Calculated properties

At the HSE06 level, a vacancy on the O sublattice paired with Nb incorporated on the Hf sublattice in m-HfO$_{2}$ (charge 0, spin 1/2, on the O site with 4 Hf at a mean 2.20 Å, about C1 symmetry, nucleus: Hf with 7 O at 2.04 to 2.24 Å, 3.56 Å from the atom with the most spin) shows a net spin on the atom (in its Voronoi cell) of 0.002 electrons and a net d spin on the atom (in its PAW sphere) of 0.002 electrons.